Computed values

Within GGA-PBEsol, WV4 (I4/m) (+2% biaxial strain in the (001) plane, other dimensions held) is found to have a computed energy band gap of 0.00 eV.

A sheet of ZrSiTe was studied in HSE03, where its computed energy band gap equals 0.00 eV.

Within HSE, NbKO3 (Amm2, No. 38) (shear strain of +3% between the [001] and [100] directions) (remark: doubtful: the cells may differ in a second way, such as a distortion that only some of them made, so their differences needn't come from the stated change) is found to have a computed energy band gap of 3.66 eV.

Al4Co3 (I4/mmm, No. 139) ((001) plane strained biaxially by +0.75%) was studied in HSE, where its computed energy band gap equals 0.00 eV.

Within HSE06+D3, C14H8Se2 (P21/c, No. 14) (external pressure of 6 GPa) is found to have a computed energy band gap of 2.76 eV.

Measurements on unstrained Al3Ni (Pnma) find a band gap of 0 eV (metallic, no gap). Al3Ni (Pmmm, No. 47) ((001) plane strained biaxially by +0.8%) was studied in vdW-DF, where its computed energy band gap equals 0.00 eV.

Ir2PtCoSi5 (P3m1, No. 156) was studied in HSE, where its computed energy band gap equals 0.00 eV.

Within r²SCAN50, Zn2Ba4PNAs2 (Pm, No. 6) ((001) plane strained biaxially by -1%) (remark: doubtful: the step to a band edge, which was taken from another method's bands, may not hold here) is found to have a computed energy band gap of 3.24 eV.

Pd4Ti3Si4 (Immm, No. 71) was studied in HSE12, where its computed energy band gap equals 0.00 eV.

Within MGGAC, Pb3Sn2CdS6 (C2/m) is found to have a computed energy band gap of 0.28 eV.

Within r²SCAN, ordered Ti2MnRh2AuAl1.5Ga0.5 (Fmm2, No. 42) (under uniaxial strain of -1.5% in the [010] direction) is found to have a computed energy band gap of 0.00 eV.

Experiment gives unstrained HfO2 (phase not stated) a band gap of 5.8 eV. Within DD-r²SCANH, orthorhombic-I HfO2 (Pbca) (+2% uniaxial strain along [100]) is found to have a computed energy band gap of 6.50 eV.

AgCu (Pmma, No. 51) was studied in r²SCAN-L, where its computed energy band gap equals 0.00 eV.

Within GGA-PBEsol, Au2KP (I-42d, No. 122) ((001) plane strained biaxially by +0.75%) is found to have a computed energy band gap of 0.68 eV.

VSn2PtS8 (P2/m) was studied in SCAN+rVV10, where its computed energy band gap equals 0.00 eV.

Within PBE0, Zn4CoY (F-43m, No. 216) (external pressure of 7.5 GPa) is found to have a computed energy band gap of 0.69 eV.

Cu2GeTe3 (Fdd2, No. 43) was studied in GAM, where its computed energy band gap equals 0.00 eV.

Within vdW-DF3-opt1, CoZnCsH6 (P312, No. 149) (external pressure of 3 GPa) is found to have a computed energy band gap of 1.66 eV.

monoclinic Cr5Te8 was studied in HSEsol, where its computed energy band gap equals 0.00 eV.

Within HSE, Ni14PtFe (Amm2, No. 38) is found to have a computed energy band gap of 0.00 eV.

Ni2PtGe4 (R-3m, No. 166) (+2.4% biaxial strain parallel to (0001), zero out-of-plane strain) was studied in GGA-PBEsol, where its computed energy band gap equals 0.00 eV.

Within HSEsol, AlCuSiO4 (I-4, No. 82) is found to have a computed energy band gap of 2.90 eV.

Al3Ga3Sb2PAs3 (Cm, No. 8) (under uniaxial strain of +3% in the [100] direction) was studied in r²SCAN, where its computed energy band gap equals 1.15 eV.

Mg3Rh2 (P-3m1, No. 164) was studied in HSE12s, where its computed energy band gap equals 0.00 eV.

Within HISS, CoFe5MnGe (P2/m, No. 10) is found to have a computed energy band gap of 0.00 eV.

Al2MgO4 (Cmcm, No. 63) ((001) plane strained biaxially by +2.4%) was studied in HSE, where its computed energy band gap equals 6.60 eV.

InScTe3 (Cmc21, No. 36) (uniaxial [100] strain of -4.5%, laterally clamped) was studied in TASK, where its computed energy band gap equals 0.86 eV.

Within PBEsol+SOC, CuNa2NiO4 (P2/m, No. 10) is found to have a computed energy band gap of 0.00 eV.

AlIr2Mn (P4/mmm, No. 123) was studied in PBEsol+DMFT, where its computed energy band gap equals 0.00 eV.

Within LAK, Pt4FePd3 (P4/mmm, No. 123) (same cell size and shape as Mn3FePt4) is found to have a computed energy band gap of 0.00 eV.

HfAg2S2Se (C2/m, No. 12) (under uniaxial strain of +2% in the [010] direction) was studied in HSE, where its computed energy band gap equals 2.02 eV.

In the lab, AlAgS2 (chalcopyrite, I-42d) shows a band gap of 3.13 eV. Within r²SCAN50, AlAgS2 (R3m, No. 160) is found to have a computed energy band gap of 5.33 eV.